Computed values

formula  space group  system  method  result  experimental value
CuMg4O5  C2/m  -  r2SCAN+U (on a learned potential's structures, which DFT didn't relax again where its forces were small, with any size correction from that potential's own relaxations)  V_O hopping barrier E<sub>mig</sub> for the easiest percolating pathway 2.13 eV  -
Ba<sub>3</sub>Sr<sub>3</sub>Bi<sub>2</sub>N<sub>2</sub> (barium strontium bismuth nitride)  P6<sub>3</sub>/mmc  (10-12) surface  r2SCAN+rVV10  surface energy γ 0.74 J/m2  -
La<sub>2</sub>OTe<sub>2</sub>  Pnma  -  r2SCAN meta-GGA  heat of formation -2.53 eV/atom  -
Ag3SbO4  P2/c  -  r2SCAN meta-GGA  cell volume per atom 13.9 Å³ per atom  -
Ba<sub>2</sub>HfTe<sub>4</sub> (barium hafnium telluride)  Pbam  -  r2SCAN+rVV10  heat of formation -1.55 eV/atom  -
Ti<sub>6</sub>Ni<sub>17</sub>Ge<sub>4</sub>Si<sub>3</sub>  I4mm  -  r2SCAN meta-GGA  magnetization M 0.00 μ_B/atom  -
Cu16Se3S5  Pm  -  r2SCAN meta-GGA  heat of formation -0.16 eV/atom  -
Ti<sub>6</sub>O<sub>11</sub> (titanium oxide)  C2/m  -  r2SCAN meta-GGA  heat of formation -3.27 eV/atom  Ti6O11 (P-1): formation enthalpy = -5248.1 kJ/mol (298 K)